Calculations on a sheet of NbWSe₃S with DFT (PBE) yield a work function of 5.47 eV.
With DFT (PBEsol), we obtain for a sheet of CuSnO₂ a work function of 5.02 eV.
Calculations on a sheet of WZrSe₄ with HSE03 (remark: doubtful: this k-mesh is coarse for a metal) yield a work function of 5.82 eV.
Calculations on a sheet of VSe₂ (biaxial in-plane strain ε = +1.5%) with DFT (PBE) (remark: not the ground state) yield a work function of 5.04 eV.
With MS2, we obtain for a sheet of RuOCl2 a work function of 6.06 eV.
Calculations on a sheet of NbWTe4 with DFT (PBEsol) yield a work function of 5.01 eV.
Calculations on a sheet of WTe₂ (biaxial in-plane strain ε = +0.8%) with DFT (PBEsol) yield a work function of 4.49 eV.
With r2SCAN meta-GGA, we obtain for a sheet of HfZrSe₂Te₂ a work function of 5.07 eV.
With DFT (PBE), we obtain for a sheet of ordered NbSe₁.₅S₀.₅ (biaxial in-plane strain ε = +0.75%) (remark: doubtful) a work function of 5.68 eV.
Calculations on a sheet of VTe₂ (biaxial in-plane strain ε = +1%) with DFT-LDA yield a work function of 4.89 eV.
Calculations on a sheet of VS₂ (+1.5% in-plane uniaxial strain perpendicular to the shortest lattice vector) with r2SCAN meta-GGA yield a work function of 5.63 eV.
Calculations on a sheet of TaSnSe₄ with DFT (PBEsol) yield a work function of 5.27 eV.